formula & space group & functional & remark & theoretical intrusion of empty surface bands into the bulk gap [eV] & theoretical extent of occupied surface states into the band gap [eV] & theoretical total extent of surface states into the band gap [eV] \\
\hline
Ag2InGaTe2Se2 & No. 5 & a search for surface states (r2SCAN) & may differ on a face or cut of like energy & 0.00 & 0.00 & 0.00 \\
Ag4Hg3Sn2Se9 & P1 & a search for surface states (r2SCAN+rVV10) & may differ on a face or cut of like energy; a narrow gap among heavy atoms, without spin-orbit coupling & 0.00 & 0.04 & 0.04 \\
MgZn2S3 & Cmc21 & a search for surface states (r2SCAN) & may differ on a face or cut of like energy & 0.00 & 0.00 & 0.00 \\
Zn3MoN4 & No. 31 & a search for surface states (r2SCAN) & may differ on a face or cut of like energy & 0.06 & 0.18 & 0.24 \\
orthorhombic zinc silicon nitride & No. 33 & a search for surface states (r2SCAN) & may differ on a face or cut of like energy & 0.58 & 0.77 & 1.34 \\
PbSb2O6-type CaSb2O6 & P-31m & a search for surface states (r2SCAN) & - & 0.00 & 0.27 & 0.27 \\
tin selenohypodiphosphate (Sn2P2Se6) & No. 14 & a search for surface states (r2SCAN+rVV10) & - & 0.00 & 0.00 & 0.00 \\
SrThN2 & No. 166 & a search for surface states (r2SCAN) & - & 0.00 & 0.00 & 0.00 \\
AgAlTe2 & I-42d & a search for surface states (r2SCAN) & may differ on a face or cut of like energy & 0.00 & 0.00 & 0.00 \\
SrTiN2 & No. 129 & a search for surface states (r2SCAN) & - & 0.06 & 0.00 & 0.06 \\
Sc2TeSe2 & Immm & a search for surface states (r2SCAN) & may differ on a face or cut of like energy & 0.00 & 0.00 & 0.00 \\
β-aluminium titanate & - & a search for surface states (r2SCAN) & - & 0.06 & 0.00 & 0.06 \\
zinc iodate (Zn(IO3)2) & No. 4 & a search for surface states (r2SCAN) & - & 0.00 & 0.02 & 0.02 \\
HgZn2Se3 & Cc & a search for surface states (r2SCAN+rVV10) & may differ on a face or cut of like energy & 0.00 & 0.03 & 0.03 \\
fresnoite (Ba2TiSi2O8) & - & a search for surface states (r2SCAN) & may differ on a face or cut of like energy; a learned potential puts a cut that couldn't be used 0.42 J/m² lower & 0.48 & 1.19 & 1.66 \\
wakefieldite (yttrium orthovanadate) & - & a search for surface states (r2SCAN) & - & 0.00 & 0.36 & 0.36 \\
PbZrO4 & No. 88 & a search for surface states (r2SCAN) & may differ on a face or cut of like energy & 0.19 & 0.03 & 0.22 \\
InGa2N3 & No. 36 & a search for surface states (r2SCAN) & may differ on a face or cut of like energy & 0.07 & 0.10 & 0.17 \\
pre-perovskite lead titanium oxide & - & a search for surface states (r2SCAN) & - & 0.09 & 0.00 & 0.09 \\
InSbSe & No. 62 & a search for surface states (r2SCAN+rVV10) & may differ on a face or cut of like energy & 0.00 & 0.01 & 0.01 \\
cadmium tetraphosphide (CdP4) & No. 14 & a search for surface states (r2SCAN+rVV10) & - & 0.00 & 0.00 & 0.00 \\
SrGa2Te4 & Cccm & a search for surface states (r2SCAN+rVV10) & - & 0.00 & 0.00 & 0.00 \\
CaThN2 & No. 166 & a search for surface states (r2SCAN) & - & 0.00 & 0.14 & 0.14 \\
Tm2TeS2 & No. 71 & a search for surface states (r2SCAN+rVV10) & may differ on a face or cut of like energy; 4f levels left out & 0.00 & 0.00 & 0.00 \\
ScGaO3 & No. 185 & a search for surface states (r2SCAN) & - & 0.10 & 0.18 & 0.28 \\